Simulation summary

compound, symmetry, theory, remark, ΔH_mix relative to AgNi4Sn (F-43m) and AgAu4Sn (F-43m) [meV atom⁻¹]
Ag1 Au1 Ni3 Sn1, No. 160, HSE06 hybrid DFT, doubtful: the cell and its end members may not have kept one structure, 25.64